Computed values

Task: estimate the HISS result for the Zn$_{Al}$-v$_{N}$ complex in wurtzite aluminium nitride (total spin moment of 1 μB in the +1 charge state and 0 μB in the 0 charge state) (remark: such barriers missed their lab check, and real ones can be far lower).
Answer: non-radiative electron-capture barrier by Marcus theory, starting from charge state +1 2.36 eV, classical hole-capture energy barrier from the crossing of the configuration-coordinate curves, initial charge 0 0.20 eV and non-radiative hole-capture barrier by Marcus theory, starting from charge state 0 0.13 eV